DFT results

DFT (r2SCAN) gives NaCaSb (space group F-43m) a ΔE (ZrBeSi-type phase − this phase) of 11 meV/atom.